LiAgGa₂Te₄ [I-4]
functional: r2SCAN+rVV10
shear elastic modulus: 16 GPa
elastic modulus: 42 GPa

Ba₂Pt₄As₂P [I-4m2]
functional: r2SCAN
shear elastic modulus: 32 GPa
elastic modulus: 87 GPa

ordered Mg₀.₂Hg₀.₈Te [I-4]
functional: r2SCAN
shear elastic modulus: 14 GPa
elastic modulus: 37 GPa

Zr₁₂AgAl₃ [P4/mmm]
functional: r2SCAN
shear elastic modulus: 49 GPa
elastic modulus: 126 GPa